formula; case; method; remark; result
gas-phase dissociative ionization e⁻ + SnH(OMe)2 → Sn(OMe)2⁺ (rearranged) + H + 2 e⁻; -; PBE0-D3(BJ)//ωB97X-D3(BJ); not checked against measurements; thermochemical threshold energy at 0 K 9.17 eV
an isolated pair of neutral Mn and Pd atoms; lowest electronic state found, head-on collision, by centre-of-mass energy; scalar-relativistic LDA; not checked against measurements; "distance of closest approach (at 1000 eV) 0.600 Å; distance of closest approach (at 3000 eV) 0.422 Å"